Computed values

## TaNiPtCu (I-4m2)
DFT-r2SCAN results
5d-projected local density of states at the Fermi level per eV per tantalum atom: 0.92
3d-projected local density of states at the Fermi level per eV per nickel atom: 0.48
5d-projected local density of states at the Fermi level per eV per platinum atom: 0.18
3d-projected local density of states at the Fermi level per eV per copper atom: 0.058

## ScGaGe (Cmmm)
DFT-r2SCAN results
real permittivity ε′ at 633 nm: -6.9
dielectric loss factor ε″ at 633 nm wavelength: 23

## ScMg2Au3 (P-3m1)
DFT-r2SCAN results
calculated Eg^SOC: 0.00 eV

## YRh5InAs2 (P4/mmm)
DFT-r2SCAN results
shortest Rh–As distance: 2.37 angstrom
shortest Rh–In distance: 2.81 angstrom
distance between nearest rhodium atoms: 2.81 angstrom
shortest Y–Rh distance: 3.18 angstrom

## HfPtCuZn (F-43m)
DFT-r2SCAN results
optical reflectivity R at 450 nm: 35 %
optical reflectivity R at 550 nm: 36 %
optical reflectivity R at 633 nm: 59 %
optical reflectivity R at 650 nm: 61 %

## ScMn5Al7 (Imm2)
DFT-r2SCAN results
atomic volume: 15 Å³/atom

## BiCo2O6 (P-31m)
r2SCAN+U results
shortest Co–O distance: 1.86 angstrom
shortest Bi–O distance: 2.15 angstrom

## Hf2TiN3 (Immm)
DFT-r2SCAN results
Hf 5d orbital occupancy per atom: 2.3
barycentre of the filled part of the Hf 5d band referenced to the Fermi energy: -5.05 eV
Ti 3d orbital occupancy per atom: 2.6
barycentre of the filled part of the Ti 3d band referenced to the Fermi energy: -3.13 eV
N 2p orbital occupancy per atom: 4.2
barycentre of the filled part of the N 2p band referenced to the Fermi energy: -5.67 eV

## Gd2Co3Ge5 (C2/c)
DFT-r2SCAN results
calculated E_gap: 0.0 eV

## Rb3SbH2 (P-1), 121Sb Mössbauer spectrum
r2SCAN+rVV10 results
δIS (Sb, rel. to InSb): 0.65 mm/s
Sb quadrupole coupling constant: -19.00 mm/s
electric field gradient Vzz at Sb: 43.3 ×10²¹ V/m²
Sb quadrupolar asymmetry parameter ηQ: 0.06

## Cs4FeSbCl12 (P4/mmm)
r2SCAN+U+rVV10 results
Cs 5p orbital occupancy per atom: 6.0
occupied Cs 5p band center relative to the valence band maximum: -6.32 eV
Fe 3d orbital occupancy per atom: 5.8
occupied Fe 3d band center relative to the valence band maximum: -5.57 eV
Sb 5s orbital occupancy per atom: 1.3
occupied Sb 5s band center relative to the valence band maximum: -11.35 eV

## sillimanite (Al2SiO5)
DFT-r2SCAN results
b-axis electron effective mass: 0.41 m0
me*[100]: 0.44 m0
me* along c: 0.45 m0

## La3Cu2Au (P-3m1)
DFT-r2SCAN results
bare conduction-electron plasma energy Ep: 4.91 eV
lowest plasmon energy ħω_pl: 10.48 eV
quasi-static Q_LSPR (−ε1/ε2) at 633 nm: 0.13
solar absorptance of an opaque sample: 40 %
luminous transmittance T_lum for a 10 nm thin film: 29 %
bandwidth of hyperbolic dispersion: 0.00 eV

## ZnAl5 (Cmmm)
DFT-r2SCAN results
K0: 91 GPa

## tetragonal ammonium bromide
r2SCAN+rVV10 results
electron effective mass in the ab plane: 0.34 m0
me* along c: 0.36 m0

## Nb6Mo5Ga (Immm)
DFT-r2SCAN results
bare conduction-electron plasma energy Ep: 4.47 eV
minimum unscreened plasma energy over polarizations: 4.18 eV
lowest plasmon energy ħω_pl: 11.48 eV
quasi-static Q_LSPR (−ε1/ε2) at 633 nm: 0.10
solar absorptance of an opaque sample: 35 %
luminous transmittance T_lum for a 10 nm thin film: 15 %